First-principles data

| Compound | Space group | Functional | Remark | Magnetic moment [μB per atom] |
|---|---|---|---|---|
| CsCoO2 | P21 | r2SCAN+U | - | 0.00 |
| MnPdH<sub>2</sub> | P4/mmm, tetragonal | r2SCAN meta-GGA | - | 0.00 |
| Ti<sub>2</sub>Fe<sub>2</sub>H | Pmma, orthorhombic | r2SCAN meta-GGA | - | 0.31 |
| perovskite GdCrO<sub>3</sub> | - | r2SCAN+U | - | 0.00 |
| WSe<sub>2</sub> | P-6m2, hexagonal | r2SCAN+rVV10 | - | 0.00 |
| Mn2NF | Cm | r2SCAN meta-GGA | - | 0.00 |
| MnFe<sub>2</sub>Co<sub>2</sub> | R-3m, rhombohedral | r2SCAN meta-GGA | - | 2.51 |
| Ta<sub>2</sub>NbNi<sub>3</sub>B<sub>3</sub> | Amm2, orthorhombic | DFT (PBE) | - | 0.00 |
| Sr<sub>4</sub>Zn<sub>3</sub>F<sub>14</sub> | P-62m, hexagonal | r2SCAN meta-GGA | - | 0.00 |
| LaZnNTe | P6<sub>3</sub>mc, hexagonal | r2SCAN meta-GGA | - | 0.00 |
| TmIr2B2 | Fddd | DFT (PBE) | 4f moments left out | 0.00 |
| UIr2AlSi | P4/nmm | r2SCAN meta-GGA | - | 0.00 |
| Y2Ge2O7 | C2/m | DFT (PBE) | - | 0.00 |
| MnSO4 | Imma | r2SCAN meta-GGA | - | 0.00 |
| CsSr2ReO6 | Pc | r2SCAN meta-GGA | - | 0.00 |
| ordered Ge<sub>0.5</sub>Si<sub>0.5</sub>HCl<sub>3</sub> | P3, trigonal | r2SCAN+rVV10 | - | 0.00 |
| NaCuO | I4/mmm | r2SCAN meta-GGA | - | 0.00 |
| Mn<sub>2</sub>MoCl<sub>7</sub> | C2, monoclinic | r2SCAN+rVV10 | - | 0.70 |
| Ni<sub>9</sub>Bi | P4/mmm, tetragonal | r2SCAN meta-GGA | the magnetic order is undecided | 0.60 |
| SrInGaO<sub>4</sub> | Pnma, orthorhombic | r2SCAN meta-GGA | - | 0.00 |
| Tl<sub>3</sub>FeF<sub>6</sub> | Fm-3m, cubic | r2SCAN+U | - | 0.00 |
| Mg2ZnN2 | P3m1 | r2SCAN meta-GGA | - | 0.00 |
| Ni<sub>2</sub>Pd<sub>3</sub>Cl<sub>10</sub> | C2/m, monoclinic | r2SCAN+U+rVV10 | - | 0.00 |
| Li2ThSe3 | C2/m | rev-vdW-DF2 | - | 0.00 |